Computed values

r²SCAN on r²SCAN+rVV10 geometries gives a B atom (bonded to 3 F, and to O of the surface) of intact adsorbed BF3 on bare monoclinic HfO2(001) (coverage 0.95 per nm²) (remark: the surface is metastable, as it has a lower form; partly dissociated, with a bond stretched by over 18%; at best metastable, as a reacted form is lower; a bond of the surface opens) a net Bader charge of the boron atom in the ground state of 2.45 e, an atoms-in-molecules (AIM) charge on B with the core vacancy present and its charge counted of 2.29 e and an adsorbate Bader electron gain in the core-hole state (overstates charge transfer) of 0.51. DFT-r2SCAN predicts that B in an interstitial position in tetragonal Ti₂N (space group P4₂/mnm, tetragonal) (alternative low-energy site, B kicks out a host N atom and occupies its site, coordinated by 6 Ti and 1 N, 0.18 Å from the nearest ideal N position, with host N displaced off-lattice) has a Bader charge on B of -2.15 e and a Bader atomic volume of boron of 15.3 Å3. DFT-r2SCAN predicts that a N vacancy next to B-site Be in hexagonal BN (at the measured lattice, charge 0, atom: B with 2 N at 1.43 to 1.45 Å, 1.4 Å from the defect) (remark: the vacancy's electrons may be shared out unevenly) has a net Bader charge on B in the ground state of 1.45 e and a Bader charge difference Δq of B (defective minus pristine crystal) of -0.77 e. r²SCAN on r²SCAN+rVV10 geometries predicts that a B atom (in BCl2; bonded to 2 Cl, and to C of the surface) of reacted BCl3 (split into BCl2 (on C) and Cl (on C)) on bare diamond(100) with an (2×1) reconstruction of symmetric dimers (surface coverage 0.99 nm⁻²) (remark: other products may be lower) has a net Bader charge of the boron atom in the ground state of 2.02 e.